Simulation summary

monoclinic Bi3SbSeTe5 (space group Cm, No. 8); PBE; m_e*: 0.13 mₑ
monoclinic Pb5S4Te (space group C2/m, No. 12); PBE (remark: doubtful); m_e*: 0.15 mₑ
Cs2PbSnBr2Cl4 (space group I4/mmm); PBEsol; m_e*: 0.14 mₑ
tetragonal Ca2TiGeN4 (space group I-4, No. 82); PBEsol; m_e*: 1.01 mₑ